Calculated properties

At the r2SCAN+rVV10 level, trigonal Hf<sub>2</sub>SnPtSe<sub>8</sub> (#156) shows an a-axis length of 3.757 angstrom, a c of 24.13 angstrom, a volumetric mass density of 7.332 g cm⁻³ and a nearest-neighbor distance averaged over all atoms of 2.639 angstrom.

At the DFT (LDA) level, monoclinic Ga<sub>3</sub>BNAs<sub>3</sub> (#8) shows a volume of 17.1 A^3/atom.

At the optB86b-vdW level, tetragonal Al<sub>4</sub>SnAs<sub>2</sub>Se (#121) shows a calculated electronic band gap of 0.86 eV.

According to r2SCAN+D3(BJ), monoclinic ZrTi<sub>2</sub>O<sub>6</sub> (#8) has an ε(0) of 33.0.

At the GFN1-xTB (tight binding) level, trigonal GeSi<sub>10</sub>C (#156) shows a wavenumber of the lowest-lying optical phonon at the Brillouin zone centre (negative if imaginary) of 19.13 cm-1.

According to DFT-PBEsol, orthorhombic AgHg<sub>2</sub>BS<sub>4</sub> (#31) has a directional harmonic mean hole mass ⟨1/m<sub>h</sub>*⟩⁻¹ of 0.358 m_0, a shear modulus (VRH average) of 22.82 GPa, a polycrystalline Young's modulus (Hill) of 61.88 GPa, a Poisson's ratio ν<sub>H</sub> in the Hill approximation of 0.356, a polycrystalline longitudinal elastic wave velocity v<sub>l</sub> of 3.912 km/s and a speed of sound (shear waves, polycrystal) of 1.850 km/s.

According to DFT (LDA), CrVO4-type InVO<sub>4</sub> (remark: doubtful: it includes the strain energy of another functional's geometry) has an E<sub>form</sub> of -2.34 eV atom⁻¹.

At the PET-MAD-S 1.6 (machine-learned potential) level, tetragonal LaScGa<sub>2</sub> (#123) (+0.5% [001] uniaxial strain) (remark: without LO-TO splitting) shows a highest optical phonon frequency at Γ of 188 cm-1.

At the mBEEF level, trigonal MgLuPt<sub>2</sub>Al<sub>2</sub> (#164) shows an E<sub>form</sub> of -1.08 eV atom⁻¹.

According to MS-PBEl, tetragonal LaPt<sub>2</sub>Al<sub>2</sub> (#139) has an E<sub>form</sub> of -1.17 eV atom⁻¹.

According to vdW-DF2, hexagonal Ru<sub>2</sub>Pt (#189) (in the unit cell of Ru<sub>2</sub>Ni) has a density of electronic states g(E) within roughly 0.2 eV on either side of the Fermi level of 1.210 states/eV per atom.

At the DFT-PBEsol level, Na2PbSe2O8 (R-3m) shows a volume of 13.7 A^3/atom.

According to DFT-PBEsol, rhombohedral LiLuS<sub>2</sub> (#166) has a one-third of the trace of the high-frequency dielectric tensor of 6.308, a n<sub>∞</sub> (orientational average) of 2.511 and a signed birefringence (n<sub>ε</sub> − n<sub>ω</sub>) of -0.265.

At the DFT (LDA) level, triclinic In2MgSSeTe2 (P1, triclinic) (remark: doubtful: it includes the strain energy of another functional's geometry) shows a formation energy referenced to the C2 phases of MgIn<sub>2</sub>Se<sub>2</sub>Te<sub>2</sub> and MgIn<sub>2</sub>S<sub>2</sub>Te<sub>2</sub> of 0.285 meV per atom.

According to DFT-HSE06, monoclinic Cd<sub>2</sub>HfO<sub>4</sub> (#12) has a minimum distance from O to its nearest neighbors of 2.064 angstrom.

At the DFT (LDA) level, hexagonal Ti<sub>2</sub>Se (#194) (in the unit cell of Ti<sub>2</sub>S) shows a density of electronic states g(E) within roughly 0.2 eV on either side of the Fermi level of 0.523 states/eV per atom.